{"formula": "Pd3IrSi4", "sg": "Pm, #6", "xc": "PET-OMat-S (machine-learned potential)", "remark": "without LO-TO splitting", "highest-frequency Γ mode without LO–TO splitting [cm⁻¹]": 393}
{"formula": "beta-gallium(II) sulfide", "case": "+2% (0001) biaxial strain, out-of-plane dimension fixed", "xc": "MACE-MPA-0+D3(BJ) (machine-learned potential)", "remark": "without LO-TO splitting", "highest-frequency Γ mode without LO–TO splitting [cm⁻¹]": 340, "experimental value": "unstrained GaS (β, P63/mmc): highest zone-centre phonon 357.6 cm⁻¹ (298 K, A1g mode, Raman)"}
{"formula": "ordered Hg0.5Zn0.5Te", "sg": "P-4m2, #115", "xc": "LDA", "remark": "without LO-TO splitting", "highest-frequency Γ mode without LO–TO splitting [cm⁻¹]": 181}
{"formula": "Na2MgSn", "sg": "P63/mmc", "xc": "PBEsol", "remark": "without LO-TO splitting", "highest-frequency Γ mode without LO–TO splitting [cm⁻¹]": 211}